Calculated properties

(110) cubic gallium nitride surface, 8.1 Å slab / PBE / ionisation energy 5.77 eV; vs experimental value: GaN (P63mc): ionisation energy = 7.5 eV (p-type; sum of electron affinity and band gap)
ZrHf2S4Se2 [C2/m], 2D sheet, 2-layer-thick film / r²SCAN+D3(BJ) / ionisation energy 6.29 eV
brookite TiO2 [Pbca], (010) surface, 13.8 Å film / HSE06 / ionisation energy 8.81 eV; vs experimental value: TiO2 (phase not stated): ionisation energy = 7.3 eV
(100) AlGa2NAs2 surface [Imm2], 3.7 Å slab / PBEsol / ionisation energy 4.82 eV